Fe4 O11 Sr4 (Cmmm, orthorhombic), sulfur dopant on an oxygen site (site 1 of 3), substitution level 1/22
functional: DFT-HSE06
remark: not the ground state
substitution energy: 3.6 eV

ordered Cs₀.₅Rb₀.₅SbS₂ (C2, monoclinic), neutral cesium vacancy, 32-atom supercell
functional: DFT-r2SCAN
mean outward shift of the defect site's first shell of neighbours: 0.027 Å
largest shift of a host atom: 0.262 Å

Nb1 Ru3 Ta1 Ti1 (P4mm, tetragonal), neutral niobium-on-tantalum antisite defect, 24-atom supercell
functional: DFT-r2SCAN
density of states within about 0.4 eV of the Fermi level: 0.711 states/eV per atom

Cd1 Pb3 Se1 Te3 (Cm, monoclinic)
functional: HISS
computed smallest direct gap: 1.388 eV
hole mass (harmonic mean over directions): 0.261 m_e

ZnGeO3 (Pnma), Ag substituting for Ge, 1 in 8
functional: B3LYP
remark: doubtful
computed widest gap near the Fermi level: 1.882 eV

Ga2 Mn1 O4 (I4̄, tetragonal), gold dopant on a manganese site, substitution level 1/5
functional: DFT-PBEsol
remark: doubtful
computed widest gap near the Fermi level: 0.494 eV

trirutile ZnTa₂O₆, carbon dopant on an oxygen site (site 1 of 2), substitution level 1/24
functional: DFT-r2SCAN
substitution energy: 8.4 eV

Ir1 Ti3 (Fm3̄m, cubic), neutral titanium vacancy (next to 8 Ti), 32-atom supercell, Ir-rich conditions
functional: PET-OMAD-S (machine-learned potential)
defect formation energy: -0.3 eV

(110) Al1 Hf2 Pt2 Sb1 surface (I4̄2d, tetragonal), 4.4-Å-thick slab
functional: DFT-r2SCAN
work function: 4.1 eV

stishovite (SiO₂) (P4₂/mnm, tetragonal), (100) face, 8.4-Å-thick slab
functional: DFT-PBEsol
surface energy: 1.3 J/m²
lab value: SiO2 (amorphous): mean surface energy = 0.259 J/m² (296 K, heat of solution)

As1 Cu1 Pd6 (I4/mmm, tetragonal)
functional: DFT-r2SCAN
energy of formation: -0.2 eV per atom

Al1 Mn2 Zn1 (P4/mmm, tetragonal)
functional: PBEsol+DMFT
largest lasting moment of a d shell in the paramagnet: 2.863 μB
largest instantaneous moment of a d shell: 3.172 μB